Simulation summary

HSE06 run on tetragonal (P42/nmc) Hf0.5Zr0.5O2 with Al on 3.12% of the cation sites and Ta on 3.12% of the cation sites, stress-free, one quasi-random Hf15Zr15AlTaO64 cell (remark: not checked against measurements; the tetragonal cell is distorted, and is tetragonal only on average) finished: shortest axis of the pseudocubic unit cell = 5.063 Å, second-longest pseudocubic lattice parameter = 5.070 Å, largest pseudocubic lattice parameter = 5.207 Å